PBEsol on HSE06 geometries run on sapphire (alumina), nitrogen–zinc complex (N(O)–Zn(Al)), charge -1, spin 1/2, about C1 symmetry, nucleus: Al with 5 O at 1.89 to 1.95 Å and 1 N at 1.94 Å, 1.94 Å from the atom with the most spin (remark: the isotropic part lacks core polarization) finished: a_iso(²⁷Al) = -17.1 MHz, ²⁷Al anisotropic hyperfine constant b (A∥ = a + 2b) = 0.93 MHz
PBEsol on HSE06 geometries run on wurtzite aluminum nitride (P6₃mc), zinc–vacancy complex (Zn(Al)–V(N)), charge -1, spin 1/2, about Cs symmetry, nucleus: Al with 3 N at 1.88 to 1.91 Å, with the most spin (remark: the isotropic part lacks core polarization) finished: a_iso(²⁷Al) = 265 MHz, ²⁷Al anisotropic hyperfine constant b (A∥ = a + 2b) = 16.3 MHz